Calculated properties

crystal, space group, functional, wavelength (dip in reflectance) [nm], reflectance (dip in reflectance) [%]
Ag2Mg8Pd, "C2/m, #12", DFT-r2SCAN, 740, 70
TiIr6Zn5, Immm, DFT-r2SCAN, 740, 48
HfPt2Zn, "Fm-3m, #225", DFT-r2SCAN, 470, 26
VSe2, R-3m, r2SCAN+rVV10, 460, 30
FeMg2O4, "Fd-3m, #227", r2SCAN+U, 570, 0.0
La6S2SbSe3, "C2/m, #12", r2SCAN+rVV10, 620, 15
InRhZnZr, "F-43m, #216", DFT-r2SCAN, 410, 46
GdIr2B2, Fddd, DFT-r2SCAN, 690, 38
IrRuSnZr, "I-4m2, #119", DFT-r2SCAN, 730, 45
Ba4CaZn5, "P4/mmm, #123", DFT-r2SCAN, 650, 54
Mg2RhTe, "Cmcm, #63", DFT-r2SCAN, 500, 32
BaInNi2, "R-3m, #166", DFT-r2SCAN, 530, 47
yttrium hypocarbide, "P6_3/mmc, #194", DFT-r2SCAN, 400, 32
In4Mg5Zn, "P4/mmm, #123", DFT-r2SCAN, 460, 81
InLa3Te2, "Immm, #71", r2SCAN+rVV10, 440, 22
Al2GaLaZn, "I-4m2, #119", DFT-r2SCAN, 510, 58